Calculations on double perovskite barium indium niobate with r2SCAN shifted to the HSE06 gap yield an onset of direct absorption at 10 per μm of 5.54 eV, a direct absorption at 589 nm of 0.00 per μm and an efficiency of an ideal solar cell 0.5 μm thick by direct absorption of 0.0 %.
Calculations on NaBaBiHfO6 (space group F-43m) with r2SCAN shifted to the HSE06 gap yield an onset of direct absorption at 10 per μm of 4.14 eV, a direct absorption at 589 nm of 0.00 per μm and an efficiency of an ideal solar cell 0.5 μm thick by direct absorption of 0.1 %.